DFT results

Task: estimate the r²SCAN result for Y4Ta3NbO16 (space group C2).
Answer: avg. NN distance at the Y site (6 neighbors) 2.323 Å